DFT results

initially bare W(110), after adsorbing 4.7 Br per nm² (0.85 nm² cell) was studied in r2SCAN+rVV10 (remark: from a provisional projection), where its mean ICOHP per Br–W bond, added Br with 3 W neighbours equals -1.97 eV and its mean ICOBI per Br–W bond, added Br with 3 W neighbours equals 0.31.